Calculated properties

Crystal & Space group & Method & Result \\
\hline
MnCu2SiS4 & Pmn21 & PBEsol+DMFT & theoretical band gap Eg 2.31 eV \\
Gd3Sc3TeO12 & R3 & DFT-r2SCAN & magnetic moment per atom 1.11 μB/atom \\